DFT results

TASK run on F at a regular Si–Si bond near the interface of SiO₂ on Si₀.₅Ge₀.₅(001) held at the Si lattice constant by strain, 1.6 Å from interface 1 on the Si₀.₅Ge₀.₅ side (remark: one site in one model; a metastable level in HSE06; the passivant doesn't stay bonded at the defect; its depth differs with its charge; the same calculation in HSE06 missed its lab check) finished: (+1/0) charge transition level above the VBM of Si₀.₅Ge₀.₅ = 0.03 eV, (0/-1) charge transition level above the VBM of Si₀.₅Ge₀.₅ = 0.12 eV